| Compound | System | Functional | Remark | Quadrupole coupling C_Q of ¹⁷O [MHz] |
|---|---|---|---|---|
| amorphous InGaZnO4 | O atom (bonded to 1 In, 1 Ga and 2 Zn; 3.12 Å from the defect) at interstitial H (charge -1; as H on metal; nearest metals Zn at 1.6 Å, Zn at 1.8 Å, In at 2.7 Å, In at 2.7 Å and Zn at 3.2 Å) | HSE06 on r²SCAN geometries | such values missed their lab check; a learned potential made the glass; usually not the lowest form at this charge; includes a lasting rearrangement of the glass | -3.17 |